First-principles data

Lu2ZrO5 (Cmcm) by r²SCAN → V/N 15 Å³ per atom
Al2P4Sr3 (C2/c) by r²SCAN → shear modulus G 33 GPa, Young's modulus (Y) 83 GPa
GaLaPt (Pnma) by r²SCAN → incompressibility 100 GPa
Bi2InSr (P4/mmm) by r2SCAN+rVV10 → ρ_calc 8.41 g/cm³, energy relative to competing phases 56 meV per atom, cohesive energy per atom 2.94 eV atom⁻¹, electronic DOS g(E_F) 0.37 per eV per atom
(010)-oriented Ga3Mg3Ni surface (C2/m), slab: large by RPBE → RPBE adsorption energy of H -0.39 eV, RPBE adsorption energy of S -1.84 eV, RPBE adsorption energy difference E_ads(H) − E_ads(S) 1.45 eV
Cu2CoSiO5 (C2/m) by r2SCAN+U → ΔH_f -1.7 eV atom⁻¹
TlBF4 (Pnma) by DD-RSH-CAM with spin-orbit coupling → calculated difference between the lowest direct and fundamental band gaps (E_dir − E_g) in DD-RSH-CAM 0.03 eV
Ba8C8F16O24TcZn7 (P-6) by PBE0 → calculated energy gap 3.3 eV